When CoInLaY (Cmc21, #36) is calculated with vdW-DF2 (remark: doubtful: it includes the strain energy of another functional's geometry), the formation energy referenced to the Cmcm phases of La2CoIn and Y2CoIn is 17.80 meV atom⁻¹.